Calculated properties

HSE06 + one-dimensional multiphonon theory run on 4H-SiC (space group P63mc), Ti on Si's site next to a vacancy of Si, on the hexagonal site of Si and the quasi-cubic site of Si, net spin 2 μB at charge 0 and 3 μB at charge -1, in a metastable form at charge 0 (remark: the same atoms are lower as another defect; may be a broken-symmetry spin state; the spin is unsure; the pair isn't bound at some charges; other routes probably dominate; such values missed their lab check badly, and real capture can be far faster) finished: direct NMP hole capture cross section, 300 K, charge state -1 = 2.3e-18 cm², direct NMP hole capture cross section, 150 K, charge state -1 = 3.2e-18 cm², direct NMP hole capture cross section, 450 K, charge state -1 = 2.8e-18 cm², nonradiative hole capture coefficient at 300 K, direct multiphonon emission, for a centre initially in charge state -1 = 2.1e-11 cm³/s, activation energy of the hole capture cross section near 300 K for charge state -1 = 0.00 eV